DFT results

A neutral Sb interstitial in Ra2MgSb2 in Ibam (30-atom cell) was studied in DFT (PBEsol) (remark: doubtful), where its net spin magnetisation per cell equals 0.248 μ_B and its largest on-site spin moment equals 0.067 μ_B.

Eu incorporated on the K sublattice (Eu_K) in rhombohedral perovskite KNbO3 (1 in 9) was studied in DFT (PBEsol) (remark: doubtful), where its net spin magnetisation per cell equals 6.499 μ_B and its largest on-site spin moment equals 6.595 μ_B.

GdNbO4 in C2/c was studied in r2SCAN meta-GGA, where its net spin magnetisation per cell equals 28 μ_B and its largest on-site spin moment equals 6.750 μ_B.

Within r2SCAN meta-GGA, Mg incorporated on the Na sublattice (Mg_Na) (5-fold site) in MnNa2O7P2 in P-1 (1 in 8) is found to have a net spin magnetisation per cell of 19 μ_B and a largest on-site spin moment of 4.399 μ_B.

Co incorporated on the vanadium sublattice (Co_V) in AlIn2O6V in R3 (1 in 4) was studied in r2SCAN+rVV10, where its net spin magnetisation per cell equals 8 μ_B and its largest on-site spin moment equals 2.603 μ_B.

A neutral Bi monovacancy (V_Bi) in BiGeNaTe3 in P3m1 (24-atom cell) was studied in BLYP (remark: doubtful: the moment doesn't fit the electron count, so bands are partly filled on this k-mesh), where its net spin magnetisation per cell equals 0.592 μ_B and its largest on-site spin moment equals 0.082 μ_B.

Within DFT (PBEsol), Co substituting for Cd in chalcopyrite CdSnP2 in I-42d (1 in 8) (remark: doubtful) is found to have a net spin magnetisation per cell of 0.185 μ_B and a largest on-site spin moment of 0.112 μ_B.

Ag incorporated on the Hg sublattice (Ag_Hg) (site 1 of 2) in BeHg3S4 in I-42m (1 in 24) was studied in r2SCAN meta-GGA, where its net spin magnetisation per cell equals 0.921 μ_B and its largest on-site spin moment equals 0.151 μ_B.

Co incorporated on the Si sublattice (Co_Si) (site 3 of 3) in HP2-S2Si (1 in 12) was studied in r2SCAN meta-GGA, where its net spin magnetisation per cell equals 3 μ_B and its largest on-site spin moment equals 2.065 μ_B.

Within DFT (PBEsol), As substituting for S (site 5 of 6) in NaP2SbS6 in P21 (1 in 24) is found to have a net spin magnetisation per cell of 1 μ_B and a largest on-site spin moment of 0.268 μ_B.

Nb incorporated on the Mg sublattice (Nb_Mg) in chalcopyrite MgP2Si (1 in 10) was studied in DFT (PBEsol), where its net spin magnetisation per cell equals 1.071 μ_B and its largest on-site spin moment equals 0.578 μ_B.

As incorporated on the S sublattice (As_S) (site 4 of 4) in a sheet of Mo4S4Se6W (12.5% As) was studied in r2SCAN meta-GGA, where its net spin magnetisation per cell equals 1 μ_B and its largest on-site spin moment equals 0.174 μ_B.

Mo incorporated on the Sn sublattice (Mo_Sn) in cubic BaO3Sn (1 in 7) was studied in r2SCAN meta-GGA, where its net spin magnetisation per cell equals 1.926 μ_B.

Within DFT (PBEsol), Hg incorporated on the Al sublattice (Hg_Al) in AlCY3 in Pm-3m (1 in 8) (remark: doubtful) is found to have a net spin magnetisation per cell of 0.440 μ_B and a largest on-site spin moment of 0.060 μ_B.

Vanadium incorporated on the U sublattice in Na4O5U in I4/m (1 in 4) was studied in LDA+U, where its net spin magnetisation per cell equals 0.999 μ_B and its largest on-site spin moment equals 0.224 μ_B.

Within DFT-LDA, Cl incorporated on the S sublattice (Cl_S) (site 2 of 2) in GaIn5S2Se4 in P3m1 (1 in 6) (remark: doubtful) is found to have a net spin magnetisation per cell of 0.327 μ_B and a largest on-site spin moment of 0.024 μ_B.